DFT results

NbP (001) contact on CdTe (100) by r²SCAN+rVV10 with HSE06 band edges (remark: this method failed a lab check: a barrier's change between two metals on one substrate) -> electron barrier 0.120 eV, hole barrier 1.17 eV
Pt (100) contact on BaTe₂ (100) by r²SCAN+rVV10 with HSE06 band edges (remark: this method failed a lab check: a barrier's change between two metals on one substrate) -> electron barrier 1.12 eV, hole barrier -0.0441 eV
Zr₅Ge₃ (101̄0) contact on YPtSb (110) by r²SCAN+rVV10 with HSE06 band edges (remark: this method failed a lab check: a barrier's change between two metals on one substrate) -> electron barrier 0.755 eV, hole barrier -0.112 eV
single-layer InSe supported on Mg (0001) by r²SCAN+rVV10 with HSE06 band edges (remark: the sheet didn't stay whole; this method failed a lab check: a barrier's change between two contacts, against spectra) -> electron barrier 0.351 eV, hole barrier 2.06 eV
Co₂MnGe (110) contact on LaInO₃ (100) by r²SCAN+rVV10 with HSE06 band edges (remark: this method failed a lab check: a barrier's change between two metals on one substrate) -> electron barrier 1.01 eV, hole barrier 3.34 eV
Ru₂B₃ (101̄2) contact on AlGaN₂ (010) [wurtzite (10-10)] by r²SCAN+rVV10 with HSE06 band edges (remark: this method failed a lab check: a barrier's change between two metals on one substrate) -> electron barrier 1.90 eV, hole barrier 2.49 eV
Fd-3m ZrW2(110) on R-3c NdAlO3(10-14) by r²SCAN+rVV10 with HSE06 band edges (remark: this method failed a lab check: a barrier's change between two metals on one substrate; 4f levels left out) -> electron barrier 1.52 eV, hole barrier 4.16 eV
Cu (100) contact on SnF₄ (001) by r²SCAN+rVV10 with HSE06 band edges (remark: this method failed a lab check: a barrier's change between two metals on one substrate) -> electron barrier -0.00753 eV, hole barrier 5.55 eV
RuAl (110) contact on Sr₂GeSe₄ (100), lattice match 2 by r²SCAN+rVV10 with HSE06 band edges (remark: this method failed a lab check: a barrier's change between two metals on one substrate) -> electron barrier 1.12 eV, hole barrier 1.52 eV
Sc₂C (0001) contact on Tm₂O₂S (0001) by r²SCAN+rVV10 with HSE06 band edges (remark: this method failed a lab check: a barrier's change between two metals on one substrate; 4f levels left out) -> electron barrier 0.316 eV, hole barrier 3.82 eV
Mo deposited on GaSb (110) by r²SCAN with HSE06 band edges (remark: this method failed a lab check: a barrier's change between two contacts on one III–V crystal; this method failed a lab check: a barrier's change between two nitrides or other such compounds on Si or Ge) -> electron barrier 0.234 eV, hole barrier 0.303 eV
TiSi (001) contact on SnSe (100) [Pnma] by r²SCAN+rVV10 with HSE06 band edges (remark: this method failed a lab check: a barrier's change between two metals on one substrate) -> electron barrier -0.152 eV, hole barrier 1.13 eV
TiB₂ (0001) contact on CaCd₂As₂ (0001) by r²SCAN+rVV10 with HSE06 band edges (remark: this method failed a lab check: a barrier's change between two metals on one substrate) -> electron barrier 0.341 eV, hole barrier 0.564 eV
I4/mcm Ta5Si3(110) on Aea2 Si2CN4(100) by r²SCAN+rVV10 with HSE06 band edges (remark: this method failed a lab check: a barrier's change between two metals on one substrate) -> electron barrier 3.09 eV, hole barrier 2.67 eV
ErMg (100) contact on BaZrO₃ (100) by r²SCAN+rVV10 with HSE06 band edges (remark: this method failed a lab check: a barrier's change between two metals on one substrate; 4f levels left out) -> electron barrier 0.271 eV, hole barrier 4.41 eV
MoSi₂ (001) contact on DyCl₃ (001) by r²SCAN+rVV10 with HSE06 band edges (remark: this method failed a lab check: a barrier's change between two metals on one substrate; 4f levels left out) -> electron barrier 0.646 eV, hole barrier 4.14 eV
Cu₃Au (111)/zircon-structured HfSiO₄ (100) stack by r²SCAN+rVV10 with HSE06 band edges -> electron barrier 2.75 eV
FeCo (110) contact on AgAlO₂ (101̄0) by r²SCAN+rVV10 with HSE06 band edges (remark: this method failed a lab check: a barrier's change between two metals on one substrate) -> electron barrier 1.23 eV, hole barrier 1.65 eV
MoN (101̄0) contact on cubic CdS (100) by r²SCAN+rVV10 with HSE06 band edges (remark: this method failed a lab check: a barrier's change between two metals on one substrate) -> electron barrier 0.637 eV, hole barrier 1.47 eV
single-layer MoSe₂ supported on Cd (101̄0) by r²SCAN+rVV10 with HSE06 band edges (remark: this method failed a lab check: a barrier's change between two contacts, against spectra) -> electron barrier 0.531 eV, hole barrier 1.27 eV
Rh (111)/orthorhombic perovskite-structured NaTaO₃ (120) stack by r²SCAN+rVV10 with HSE06 band edges -> electron barrier 0.803 eV
Yb deposited on InAlP₂ (001) by r²SCAN with HSE06 band edges (remark: this method failed a lab check: a barrier's change between two contacts on one III–V crystal; this method failed a lab check: a barrier's change between two nitrides or other such compounds on Si or Ge) -> electron barrier 0.609 eV, hole barrier 1.62 eV
TiSi2 on GaP(110) by r²SCAN with HSE06 band edges (remark: this method failed a lab check: a barrier's change between two contacts on one III–V crystal; this method failed a lab check: a barrier's change between two nitrides or other such compounds on Si or Ge) -> electron barrier 1.03 eV, hole barrier 1.20 eV
Ir (111)/scheelite-structured SrMoO₄ (112) stack by r²SCAN+rVV10 with HSE06 band edges -> electron barrier 1.68 eV